Simulation summary

| Crystal | Case | Theory | net spin within the atom's Voronoi cell [electrons] |
|---|---|---|---|
| elemental silicon | (H(i)–Pt(Si)) defect complex, charge 0, spin 1/2, about Cs symmetry, nucleus: Si with 4 Si at 2.33 to 2.36 Å, 3.91 Å from the atom with the most spin, mean of 2 alike | r2SCAN on HSE06 geometries | 0.035 |